Simulation summary

FePtSb5As in C2/m, (011) surface, no spin by r2SCAN meta-GGA → surface energy per unit area 0.96 J m⁻²